rev-vdW-DF2 gives *TaI₂ → *TaI + *I on TaSi₂(10-12) (Si-terminated) a length of the breaking Ta-I bond in the transition state of 3.42 Å, a TS imaginary mode frequency with a frozen slab (absolute value) of 57 cm⁻¹, a transition-state net Bader charge of the adsorbate of 0.17 e and an E_ZPE(TS) − E_ZPE(IS) of -0.01 eV.